DFT results

We ran DFT-PBEsol on a (010) film of Ba3Cu2O5 (about 8 Å thick (on the ordered crystal's own axes), with Pb for the outermost Ba) and found that its calculated band gap is 0.00 eV.
We ran SevenNet-0 (machine-learned potential) on a neutral vacant fluorine site in AlCaF$_{6}$ (Fm$\bar{3}$m) (32-atom supercell, referenced to the pure elements) and found that its formation energy is 0.08 eV.